Simulation summary

With r²SCAN, we obtain for cubic antiperovskite Ba3SbN (Pm-3m) an E_form of -1.03 eV/atom.
Calculations on the (100) surface of AgCuSe (Cmcm) with r²SCAN yield a surface energy of 0.27 J m⁻².
With r²SCAN, we obtain for the (001) surface of t-ZrO2 a surface energy of 1.39 J m⁻². Experiment gives ZrO2 (tetragonal, P42/nmc) a mean surface energy of 0.9 J/m² (nanostructure, surface enthalpy, nanocrystalline samples, area from XRD crystallite size, oxide melt solution calorimetry).
Calculations on Ag2SiSe3 (Cmc2_1) with HSE06 yield a computed band gap of 1.48 eV.
With r2SCAN+rVV10, we obtain for Hf2CI2 (P-3m1) a total magnetic moment per atom of 0.00 μB per atom.
With r2SCAN+rVV10, we obtain for BiAs3O6 (P4_332) an E_form of -1.32 eV/atom.
Calculations on PdF2 (P21/c) with HSE06 yield a computed direct gap E_g^dir of 2.90 eV, a computed E_gap with SO coupling of 2.80 eV, a ρ_calc of 4.94 g cm⁻³ and a signed distance to the hull of all other phases (positive above) of 14 meV per atom. As measured, PdF2 (tetragonal, P42/mnm) has a density of 5.76 g/cm³ (298 K).
With HSE06, we obtain for ordered Hg0.5Zn0.5Br2 (I-4) a computed direct gap E_g^dir of 3.20 eV.
With r²SCAN, we obtain for double half-Heusler Ti2FeNiSb2 an E_form of -0.58 eV/atom.
With r²SCAN, we obtain for the (100) surface of Rb31BaAcTi7O32 (P1) a surface energy of 0.40 J m⁻².
With HSE06, we obtain for rhombohedral perovskite HgTiO3 (R3c) a computed band gap of 2.82 eV.
Calculations on BaSrI4 (P212121) with r2SCAN+rVV10 yield a compression modulus of 18 GPa.